Q: What does DFT (LDA) give for hexagonal FeHg2Al3Ga3 [P-62m, hexagonal]?
A: The density of states within about 0.2 eV of the Fermi level is 0.570 states/eV per atom, the spin polarisation near the Fermi level is -10.71 % and the largest spin moment on one atom is 0.318 μB.

Task: estimate the DFT-HSE06 result for orthorhombic In2Se [Fmm2, orthorhombic] (pressure: 3 GPa).
Answer: density of states within about 0.2 eV of the Fermi level 0.254 states/eV per atom and mean Fermi velocity 10.53 10⁵ m/s

Q: What does r2SCAN+SOC give for orthorhombic TaVGe [Imma, orthorhombic]?
A: The density of states within about 0.2 eV of the Fermi level is 0.649 states/eV per atom.

Q: What does DFT-r2SCAN give for monoclinic Fe2Au6Li [C2/m, monoclinic]?
A: The density of states within about 0.2 eV of the Fermi level is 0.530 states/eV per atom, the spin polarisation near the Fermi level is -54.55 % and the largest spin moment on one atom is 3.461 μB.